{"formula": "the second intermediate in the aqueous cleavage of the Si-C bond of SiF3-CH2Cl (a cluster model of a low-k film, as made or after a plasma) by OH⁻", "case": "3 further explicit waters, etchant at 1 mol/L, associative path; at this point: adduct", "xc": "B3LYP-D4/C-PCM", "distance between the central Si and the leaving C [Å]": 1.927}